DFT results

We ran SevenNet-0 (machine-learned potential) on a neutral Sr vacancy in Sr2Zr2Sb2OF2 in I4/mmm (36-atom cell, from the pure elements) and found that its defect formation energy is 3.11 eV.